Computed values

isolated S adatom on an h-BN monolayer
functional: r2SCAN+rVV10
distance to the nearest N atom (at its lowest site): 1.89 Å
height above the clean surface's outermost atom (at its lowest site): 2.13 Å
Bader charge (at its lowest site): -0.24 e
magnitude of its Hirshfeld spin moment (at its lowest site): 0.00 μB

one zirconium atom adsorbed on the bare (001) face of β-phase Mo2N
functional: rev-vdW-DF2
distance to the nearest N atom (at its lowest site): 2.03 Å
height above the clean surface's outermost atom (at its lowest site): 1.65 Å
Bader charge (at its lowest site): 0.84 e
magnitude of its Hirshfeld spin moment (at its lowest site): 0.00 μB

one molybdenum atom adsorbed on the bare (0001) face of β-phase Si3N4
functional: r2SCAN+rVV10
remark: the surface is metastable, as it has a lower form
distance to the nearest N atom (at its lowest site): 2.01 Å
height above the clean surface's outermost atom (at its lowest site): 0.34 Å
Bader charge (at its lowest site): 1.43 e
magnitude of its Hirshfeld spin moment (at its lowest site): 2.12 μB

isolated In adatom on NH-terminated TiN(111) (1 ML NH on the sites of the next N layer)
functional: r2SCAN+rVV10
remark: an idealized termination
distance to the nearest N atom (at its lowest site): 2.38 Å
height above the clean surface's outermost atom (at its lowest site): 0.71 Å
Bader charge (at its lowest site): 0.64 e
magnitude of its Hirshfeld spin moment (at its lowest site): 0.00 μB